Calculated properties

C8H11BF4N6O2 (No. 2)
functional: r2SCAN+rVV10
energy above the convex hull: 88 meV atom⁻¹
cohesive energy (E_coh): 4.90 eV per atom
density: 1.81 g cm⁻³